First-principles data

Crystal	Space group	System	Method	Remark	Result
211 MAX phase vanadium aluminium carbide	-	-	LAK	-	density of states N(E) averaged over approximately E<sub>F</sub> ± 0.4 eV 0.511 states/eV per atom
TiNi<sub>3</sub>Si<sub>8</sub>	R-3m	Ge<sub>Si</sub> (site 1 of 4), x_Ge = 12.5%	LDA	-	density of states N(E) averaged over approximately E<sub>F</sub> ± 0.4 eV 0.410 states/eV per atom
AgCu<sub>3</sub>Zn<sub>4</sub>	P4/mmm	-	LDA	-	density of states N(E) averaged over approximately E<sub>F</sub> ± 0.4 eV 0.253 states/eV per atom
Y2Pd5Si2	P4/mmm	-	HSE06	-	density of states N(E) averaged over approximately E<sub>F</sub> ± 0.4 eV 0.255 states/eV per atom
ordered Hf<sub>0.5</sub>Zr<sub>0.25</sub>Ti<sub>0.25</sub>N	P3m1	C<sub>N</sub> (next to 6 Hf), 1 out of 16	TM	-	density of states N(E) averaged over approximately E<sub>F</sub> ± 0.4 eV 0.282 states/eV per atom
TiHf<sub>2</sub>NbC<sub>4</sub>	P2/m	Va<sub>Hf</sub><sup>×</sup> (site 2 of 2), 32-atom simulation cell	r²SCAN	-	density of states N(E) averaged over approximately E<sub>F</sub> ± 0.4 eV 0.230 states/eV per atom
T′-La2CuO4	I4/mmm	Li substituting for Cu, 1 in 5	PBEsol	doubtful: the average over energy may be far from the value at the Fermi level itself, and can even change the other way	density of states N(E) averaged over approximately E<sub>F</sub> ± 0.4 eV 0.427 states/eV per atom
MgNi<sub>2</sub>AsO<sub>6</sub>	R3	Si<sub>As</sub>, 1 out of 4	HSE06	doubtful: the cells may differ in a second way, such as a distortion that only some of them made, so their differences needn't come from the stated change	density of states N(E) averaged over approximately E<sub>F</sub> ± 0.4 eV 0.000 states/eV per atom
Rb<sub>2</sub>WF<sub>4</sub>Cl<sub>2</sub>	C2/m	Se<sub>Cl</sub>, 1 out of 8	PBEsol	-	density of states N(E) averaged over approximately E<sub>F</sub> ± 0.4 eV 0.765 states/eV per atom
ordered Ti<sub>3</sub>Mo<sub>0.5</sub>W<sub>1.5</sub>Rh	I4mm	-	MS2	-	density of states N(E) averaged over approximately E<sub>F</sub> ± 0.4 eV 0.983 states/eV per atom
LaCu<sub>4</sub>Al<sub>8</sub>	Immm	La<sub>Al</sub><sup>×</sup> (site 2 of 4), 26-atom simulation cell	LDA	-	density of states N(E) averaged over approximately E<sub>F</sub> ± 0.4 eV 0.353 states/eV per atom
iridium dioxide (IrO<sub>2</sub>)	P4<sub>2</sub>/mnm	Y<sub>Ir</sub>, 1 out of 8	PBEsol	-	density of states N(E) averaged over approximately E<sub>F</sub> ± 0.4 eV 0.514 states/eV per atom
MgLaSn	Fmmm	-	r2SCAN+SOC	-	density of states N(E) averaged over approximately E<sub>F</sub> ± 0.4 eV 0.443 states/eV per atom
RuPtAl2	P4/mmm	-	r2SCAN-L	-	density of states N(E) averaged over approximately E<sub>F</sub> ± 0.4 eV 0.198 states/eV per atom
Mo<sub>4</sub>Cr<sub>3</sub>	P6/mmm	Va<sub>Mo</sub><sup>×</sup> (14-fold site), 28-atom simulation cell	PBEsol	-	density of states N(E) averaged over approximately E<sub>F</sub> ± 0.4 eV 1.008 states/eV per atom
Sr<sub>2</sub>Ir<sub>3</sub>Rh	R-3m	Na<sub>Sr</sub>, 1 out of 8	r²SCAN	-	density of states N(E) averaged over approximately E<sub>F</sub> ± 0.4 eV 0.888 states/eV per atom
WMo3Fe8	P3m1	neutral Fe vacancy (site 1 of 4), 36-atom cell	HSE06	-	density of states N(E) averaged over approximately E<sub>F</sub> ± 0.4 eV 0.412 states/eV per atom; spin polarization near the Fermi level 18.77 %; total magnetic moment per cell 67.48 Bohr magnetons; largest local spin magnetic moment μ<sub>spin</sub> 3.162 Bohr magnetons
FeNi<sub>2</sub>S<sub>4</sub>	I4<sub>1</sub>/amd	Ni<sub>S</sub><sup>×</sup>, 28-atom simulation cell	r²SCAN	doubtful	density of states N(E) averaged over approximately E<sub>F</sub> ± 0.4 eV 0.420 states/eV per atom; spin polarization near the Fermi level -54.28 %; total magnetic moment per cell 7.711 Bohr magnetons; largest local spin magnetic moment μ<sub>spin</sub> 2.920 Bohr magnetons
Zr<sub>4</sub>Zn<sub>3</sub>Al	P4/mmm	-	PBEsol	-	density of states N(E) averaged over approximately E<sub>F</sub> ± 0.4 eV 0.737 states/eV per atom
Ge<sub>5</sub>Si<sub>2</sub>C	Cmm2	B<sub>C</sub>, 1 out of 4	r2SCAN+D3(BJ)-ATM	doubtful	density of states N(E) averaged over approximately E<sub>F</sub> ± 0.4 eV 0.193 states/eV per atom
BaAg<sub>6</sub>In<sub>6</sub>	C2/m	Ba<sub>In</sub><sup>×</sup> (site 1 of 3), 26-atom simulation cell	LDA	-	density of states N(E) averaged over approximately E<sub>F</sub> ± 0.4 eV 0.367 states/eV per atom
Nb<sub>3</sub>Co	Pm-3n	-	optB88-vdW	-	density of states N(E) averaged over approximately E<sub>F</sub> ± 0.4 eV 1.086 states/eV per atom
Ca3Mg3Pd5AuGa6	P31m	far pair	HSE06	-	density of states N(E) averaged over approximately E<sub>F</sub> ± 0.4 eV 0.334 states/eV per atom
Au4AgZn2Al	R-3m	-	r2SCAN+SOC	-	density of states N(E) averaged over approximately E<sub>F</sub> ± 0.4 eV 0.253 states/eV per atom
SrZn2	P63/mmc	-	PBEsol	-	density of states N(E) averaged over approximately E<sub>F</sub> ± 0.4 eV 0.524 states/eV per atom
ordered Co<sub>2</sub>FeSi<sub>0.25</sub>Ge<sub>0.75</sub>	Pm-3m	-	LAK	-	density of states N(E) averaged over approximately E<sub>F</sub> ± 0.4 eV 0.188 states/eV per atom; spin polarization near the Fermi level 62.24 %; largest local spin magnetic moment μ<sub>spin</sub> 3.172 Bohr magnetons; formation energy referenced to the Fm-3m phases of Co<sub>2</sub>FeSi and Co<sub>2</sub>FeGe 2.113 meV atom⁻¹
SrPd<sub>3</sub>Cu<sub>2</sub>	P6/mmm	-	HSE06	-	density of states N(E) averaged over approximately E<sub>F</sub> ± 0.4 eV 0.225 states/eV per atom
Ir<sub>2</sub>PdSi<sub>2</sub>	P4/mbm	-	r²SCAN	-	density of states N(E) averaged over approximately E<sub>F</sub> ± 0.4 eV 0.321 states/eV per atom
CPb<sub>3</sub>	Pmmn	-	HSE06	-	density of states N(E) averaged over approximately E<sub>F</sub> ± 0.4 eV 0.362 states/eV per atom
Nb<sub>2</sub>WMo<sub>4</sub>	R3m	Cr<sub>Mo</sub> (next to 4 Mo and 4 Nb), 1 out of 16	BEEF-vdW	-	density of states N(E) averaged over approximately E<sub>F</sub> ± 0.4 eV 0.542 states/eV per atom
Sc<sub>3</sub>GaN	Pm-3m	Ga<sub>N</sub><sup>×</sup>, 35-atom simulation cell	r2SCAN+SOC	-	density of states N(E) averaged over approximately E<sub>F</sub> ± 0.4 eV 0.379 states/eV per atom
Sc<sub>8</sub>FeCu<sub>2</sub>	C2/m	Fe<sub>Cu</sub><sup>×</sup>, 33-atom simulation cell	vdW-DF2	-	density of states N(E) averaged over approximately E<sub>F</sub> ± 0.4 eV 0.968 states/eV per atom